According to scalar-relativistic ωB97M-V, an isolated pair of neutral S and Cd atoms (lowest electronic state found, head-on collision, by centre-of-mass energy) (remark: not checked against measurements) has a r_min(E = 1 eV) of 1.840 angstrom, a r_min(E = 3 eV) of 1.730 angstrom, a r_min(E = 10 eV) of 1.537 angstrom, a r_min(E = 30 eV) of 1.301 angstrom, a r_min(E = 100 eV) of 1.024 angstrom and a r_min(E = 300 eV) of 0.798 angstrom.